Simulation summary

[DFT-LDA] Al₆GaAs₇ (space group I-4m2, #119), neutral Al antisite on the As site (site 1 of 4), 28-atom simulation cell (remark: doubtful): total spin magnetic moment of the cell = 0.486 Bohr magnetons, largest on-site spin moment = 0.157 Bohr magnetons
[r2SCAN+rVV10] NiY₆I₁₀ (space group P-1, #2), Te incorporated on the I sublattice (site 2 of 5), 10% Te-doped: total spin magnetic moment of the cell = 1 Bohr magnetons, largest on-site spin moment = 0.104 Bohr magnetons